First-principles data

| Formula | Symmetry | System | Functional | Remark | Result |
|---|---|---|---|---|---|
| atomic H adsorbed on Ni/Si-terminated NiSi(111) precovered with 0.6 iPr-dad per nm² | - | 1.54 nm² cell, iPr-dad: 1,4-diisopropyl-1,4-diazabutadiene | rev-vdW-DF2 | this method missed its lab check on clean surfaces | formation energy relative to H2(g) -0.61 eV |
| decomposition of adsorbed SiOC(CH3)(CHC(CH3)(O)) to adsorbed acetylacetonate and adsorbed atomic silicon on the (10-11) surface of ruthenium | - | acac: acetylacetonate | r²SCAN+rVV10//rev-vdW-DF2 | not checked against measurements | reaction energy with each species adsorbed separately -0.61 eV |
| gas-phase dissociative ionization e⁻ + ZnMe(NHMe) → ZnMe + NHMe⁺ (rearranged) + 2 e⁻ | - | - | B2GP-PLYP-D3(BJ)//ωB97X-D3(BJ) | not checked against measurements | thermochemical threshold at 0 K 9.20 eV |
| Ge-O bond breaking by F⁻(aq) in GeO2 modeled as a Ge(OH)F2-OGe(OH)3 cluster | - | 3 additional explicit water molecules, 1 M etchant, associative mechanism | PBE0-D3(BJ)/SMD//B3LYP-D4 | this method missed its lab check; the change with temperature is unreliable | per-bond log10 TST rate (rate in s⁻¹) for 1 M etchant at T = 80 °C 8.9 |
| the gas-phase ion-pair formation e⁻ + AsO2 → AsO⁺ + O⁻ + e⁻ | - | - | ωB97M-V//ωB97X-D3(BJ) | not checked against measurements | thermochemical threshold at 0 K 10.37 eV |
| TiAlN2 | I41/amd | Pt on Ti's site, an ordered alloy | r2SCAN meta-GGA | - | Bader charge on Pt 0.59 e; local magnetic moment on Pt 0.0 μ_B; relaxation volume ΔV_rel 5.2 Å^3; d_min(Pt-N) 2.09 angstrom |
| IGZO (InGaZnO4) | P2/m | In vacancy, Ga and Zn ordered in rows, charge -1, spin 1, on the In site with 6 O at a mean 2.19 Å, about C2h symmetry, nucleus: O with 1 Zn at 2.02 Å and 2 In at 2.23 Å, with the most spin, mean of 2 alike | DD-PBE0 on HSE06 geometries | this charge is never the stable one | isotropic ¹⁷O HFCC -25.3 MHz; uniaxial hyperfine constant b of the oxygen-17 nucleus (A∥ = a + 2b) -66.6 MHz; quadrupolar coupling constant χ of oxygen-17 -14.6 MHz; Voronoi spin population of the atom 0.927 electrons |
| aqueous cleavage of the Si-H bond of Si-H at a corner of a ten-atom cage cut from silicon and capped with H, as on a (111) face (a cluster model of silicon) by F⁻ | - | 3 additional explicit water molecules, 1 M etchant, associative mechanism | r²SCAN-D4/SMD//B3LYP-D4 | this method missed its lab check | ΔG_PC relative to isolated reactants (T = 25 °C) -3.5 kJ mol⁻¹ |
| F loss from adsorbed MoF4 to give MoF3* and F* on β-Mo2N(001) with Mo/N termination | - | - | optB88-vdW//rev-vdW-DF2 | the same calculation in rev-vdW-DF2 missed its lab check | intrinsic activation energy of the surface step, from the adsorbed reactant 0.85 eV |
| gas-phase reaction SiH2(NHtBu)2 → SiH2(NH2)(NHtBu) + Me2C=CH2 | - | - | ωB97M-V//PBE0-D3(BJ) | not checked against measurements | one-step enthalpy of the transition state relative to the reactants at 298 K 300.0 kJ mol⁻¹; single-step Gibbs free energy barrier at 298 K and 1 bar 301 kJ mol⁻¹; single-step Gibbs free energy barrier at 500 K and 1 bar 302 kJ mol⁻¹; single-step Gibbs free energy barrier at 700 K and 1 bar 303 kJ mol⁻¹ |
| Ir(111)-mediated dissociation Si(CH3)(OC(CH3)(CHC(CH3)(O)))_ad → SiOC(CH3)(CHC(CH3)(O))_ad + CH3_ad | - | - | harmonic transition-state theory on RPBE//rev-vdW-DF2 | - | log10(k_1/s⁻¹), forward step, T = 200 °C -0.2; log10(k_1/s⁻¹), forward step, T = 300 °C 2.0; log10(k_1/s⁻¹), forward step, T = 400 °C 3.6; log10 of the backward rate constant in site⁻¹ s⁻¹ at 300 °C and unit coverages 9.2 |
| gaseous Mg(NMe2) | - | name: (dimethylamido)magnesium | r²SCAN-D4//ωB97X-D3(BJ) | not checked against measurements | IP_vert 7.16 eV; VEA 0.96 eV; EA_adiab 1.07 eV; vertical detachment energy of the anion 1.09 eV |
| wurtzite GaN doped with 41.7% Er on the cation sites | - | cell and ions relaxed to zero stress, one Ga28Er20N48 SQS cell, single ferroelectric domain | r²SCAN+rVV10 | not checked against measurements | piezoelectric stress constant e33 1.94 C m⁻²; piezoelectric stress constant e31 -0.61 C m⁻²; piezoelectric stress constant e15 -0.32 C m⁻²; e31,f piezoelectric coefficient of a substrate-clamped film -1.83 C m⁻² |
| gas-phase reaction TeH(NiPr2) → TeH + NiPr2 | - | - | r²SCAN-D4//PBE0-D3(BJ) | not checked against measurements; spin-orbit coupling is treated only roughly | BDE at 298 K 136.2 kJ mol⁻¹ |
| α-cristobalite SiO2(101) slab bearing 4.9 single silanols (≡Si-OH) per square nanometer of surface | - | band of the Si-O stretch of OH bonded to Si (mixed with the bend of OH bonded to Si; motion of the slab's own bonds; 3 modes per cell) at the reacting site before the step O-H* + Mo(NtBu)2(NMe2)2 → O-Mo(NtBu)2(NMe2)* + HNMe2, cell area 1.6 nm² | r²SCAN+rVV10 | not checked against measurements | infrared intensity per cell for polarization perpendicular to the surface 410 km/mol |
| wz-CoO(0001) with 5.7 bridging OH nm⁻², as a model of the native oxide on cobalt | - | MoCl5 adsorbed on a full inhibitor layer of acetylacetone (enol) (bound by Hacac + OH* → C5H7O2* + H2O; 2.8 per nm²), less one molecule per cell,, 1.40 nm² supercell | r²SCAN+rVV10 | not checked against measurements; a surface atom is drawn up, over an unknown barrier; includes a rearrangement of the surface | molecular adsorption energy, E(surface + molecule) − E(surface) − E(molecule) -4.58 eV |
| gaseous GeH(vinyl) | - | name: hydrido(vinyl)germanium | binary-encounter-Bethe (BEB) theory on Hartree-Fock orbitals with an ωB97M-V threshold | not checked against measurements | total electron-impact ionization cross section at 70 eV 9.20 Å²; total electron-impact ionization cross section at 100 eV 8.60 Å²; total electron-impact ionization cross section at 200 eV 6.45 Å²; total electron-impact ionization cross section at 500 eV 3.63 Å²; total electron-impact ionization cross section at 1000 eV 2.16 Å² |
| Mo(110), with half a layer of O in threefold hollows (2×1) | - | O atom (bonded to C and Si, and to Mo of the surface) of intact adsorbed SiMe3(OMe), coverage 0.89 per nm² | r²SCAN ΔSCF on r²SCAN+rVV10 geometries | not checked against measurements; at best metastable, as a reacted form is lower | core-level O 1s binding-energy shift (relative to O bonded to C and Si in gaseous SiMe3(OMe), after adding the adsorbate-free surface's work function) 0.11 eV; initial-state part of the O 1s shift (relative to O bonded to C and Si in gaseous SiMe3(OMe), after adding the adsorbate-free surface's work function) 2.66 eV; final-state (screening) part of the O 1s shift (relative to O bonded to C and Si in gaseous SiMe3(OMe), after adding the adsorbate-free surface's work function) -2.55 eV |
| tetragonal (P42/nmc) HfO2 with Sr on 3.12% of the cation sites and compensating vacancies on 1.56% of the O sites | - | stress-free, one quasi-random Hf31SrO63 cell | GGA-PBEsol | not checked against measurements; the tetragonal cell is distorted, and is tetragonal only on average | smallest pseudocubic lattice constant 5.081 angstrom; intermediate pseudocubic lattice constant 5.085 angstrom; length of the longest pseudocubic cell edge 5.167 angstrom |
| In-Ga-Zn oxide (amorphous, 3:1:2 metal atomic ratio) | - | O atom (bonded to 2 In and 1 Ga; 3.78 Å from the defect) at interstitial H (charge -1; as H on metal; nearest metals In at 1.8 Å, Ga at 2.2 Å, Zn at 2.3 Å, In at 3.1 Å and In at 3.3 Å) | LAK on r²SCAN geometries | such values missed their lab check; a learned potential made the glass; usually not the lowest form at this charge | ¹⁷O QCC (C_Q) 4.31 MHz |
| gas-phase EI fragmentation HC3N + e⁻ → [NCCC]⁺ + H + 2e⁻ | - | parent molecule: cyanoacetylene | CCSD(T)//ωB97X-D3(BJ) | - | thermochemical threshold at 0 K 17.60 eV |
| isolated Ne⁰–Pd⁰ atom pair | - | screened-to-unscreened ratio of the internuclear potential, for the lowest state found | scalar-relativistic r²SCAN | not checked against measurements | ratio of the interatomic potential to the unscreened nuclear Coulomb repulsion at 1.8 Å 0.000423; ratio of the interatomic potential to the unscreened nuclear Coulomb repulsion at 2 Å 0.000173; ratio of the interatomic potential to the unscreened nuclear Coulomb repulsion at 2.2 Å 6.47e-05; ratio of the interatomic potential to the unscreened nuclear Coulomb repulsion at 2.4 Å 1.76e-05; ratio of the interatomic potential to the unscreened nuclear Coulomb repulsion at 2.6 Å -3.1e-06 |
| BaGe3Ir | I4mm | - | r2SCAN meta-GGA | - | lattice constant a 4.562 angstrom; lattice parameter c 10.237 angstrom |
| Si-terminated PtSi(011) with adsorbed cyclo[CCCHCHCH] (axes b < a < c) | - | - | rev-vdW-DF2 | - | net Bader charge of the adsorbate -1.56 e; change in work function due to adsorption of one adsorbate per 1.58 nm² -0.09 eV; ω_max of the adsorbate (harmonic) 3130 1/cm |